DFT results

α-AgNpO$_5$Se was studied in r²SCAN, where its separation of the two highest valence bands in the VBM spin channel equals 0.00 eV.